DFT results

sandwich of non-crystalline Al2O3 between TiN(001) slabs (oxygen content raised by 5.2 atoms per nm²), Al on Ti's site (2.0 Å into the amorphous Al2O3 from the electrode's outer plane; nearest its centre are Al at 0.0 Å, O at 1.8 Å and O at 1.8 Å) in a stack / PBEsol on r2SCAN geometries (remark: atoms' shifts narrowly missed their lab check; one small model of the interface; the stack has a lower, rebuilt form; includes a wider rearrangement of the stack; atoms move off their sites) / defect-induced initial-state Al 2p CLS of a single atom at 3.4 Å from the centre of the defect 0.93 eV / defect-induced initial-state Al 2p CLS of a single atom at 3.5 Å from the centre of the defect 0.73 eV / defect-induced initial-state O 1s CLS of a single atom at 3.5 Å from the centre of the defect 0.49 eV / defect-induced initial-state Ti 2p CLS of a single atom at 3.5 Å from the centre of the defect -0.01 eV